## Ti2MnFe3 (space group P63/mmc), j: 1.2, double counting: fixed, bands: r2scan, kelvin: 600
r2SCAN+DMFT at 600 K with J = 1.2 eV and a fixed double counting results
sensitivity of the electrical resistivity to a factor-of-ten decrease in the assumed scattering rate: 2 %
paramagnetic-state power factor at 600 K from dynamical mean-field theory: 0.0 μW/(cm K²)
paramagnetic-state electron thermal conductivity at 600 K from dynamical mean-field theory: 10.7 W/(m·K)

## La4Ni3O10 (space group I4/mmm)
r2SCAN+DMFT at 600 K results
sensitivity of the electrical resistivity to a factor-of-ten decrease in the assumed scattering rate: 19 %
paramagnetic-state electron thermal conductivity at 600 K from dynamical mean-field theory: 2.7 W/(m·K)
paramagnetic-state power factor at 600 K from dynamical mean-field theory: 0.7 μW/(cm K²)

## MnCoGa (space group P4/mmm, no. 123), double counting: fixed, bands: r2scan, kelvin: 600
r2SCAN+DMFT at 600 K with a fixed double counting results
sensitivity of the electrical resistivity to a factor-of-ten decrease in the assumed scattering rate: 3 %
paramagnetic-state power factor at 600 K from dynamical mean-field theory: 0.0 μW/(cm K²)
κ$_{e}$ (DMFT, 600 K): 7.33 W/(m·K)

## Cr5S8 (space group C2/m)
r2SCAN+DMFT at 600 K with a fixed double counting results
sensitivity of the electrical resistivity to a factor-of-ten decrease in the assumed scattering rate: 9 %
paramagnetic-state power factor at 600 K from dynamical mean-field theory: 7.6 μW/(cm K²)
paramagnetic-state electron thermal conductivity at 600 K from dynamical mean-field theory: 1.8 W/(m·K)

## Co$_{2}$FeGa (space group Fm$\bar{3}$m, no. 225), j: 0.7, double counting: fixed, bands: r2scan, kelvin: 600
r2SCAN+DMFT at 600 K with J = 0.7 eV and a fixed double counting results
sensitivity of the electrical resistivity to a factor-of-ten decrease in the assumed scattering rate: 8 %
paramagnetic-state power factor at 600 K from dynamical mean-field theory: 2.9 μW/(cm K²)
paramagnetic-state electron thermal conductivity at 600 K from dynamical mean-field theory: 9.4 W/(m·K)

## NbFe3Ni12 (space group Im-3m), double counting: fixed, bands: r2scan, kelvin: 600
r2SCAN+DMFT at 600 K with a fixed double counting results
sensitivity of the electrical resistivity to a factor-of-ten decrease in the assumed scattering rate: 18 %
paramagnetic-state electron thermal conductivity at 600 K from dynamical mean-field theory: 13.5 W/(m·K)

## Co$_{2}$CuGe$_{2}$ (space group Pmma, no. 51)
r2SCAN+DMFT at 600 K with a fixed double counting results
sensitivity of the electrical resistivity to a factor-of-ten decrease in the assumed scattering rate: 82 %

## Nb$_{2}$Mn$_{3}$Co (space group P6$_{3}$/mmc, no. 194), j: 0.97, double counting: fixed, bands: r2scan, kelvin: 600
r2SCAN+DMFT at 600 K with J = 0.97 eV and a fixed double counting results
sensitivity of the electrical resistivity to a factor-of-ten decrease in the assumed scattering rate: 8 %
paramagnetic-state power factor at 600 K from dynamical mean-field theory: 0.1 μW/(cm K²)
paramagnetic-state electron thermal conductivity at 600 K from dynamical mean-field theory: 13.9 W/(m·K)